DFT (r2SCAN) run on Zr2Ir5Sn in Pbam finished: optical dielectric constant (real part, 633 nm) = 19, ε2 at 633 nm = 27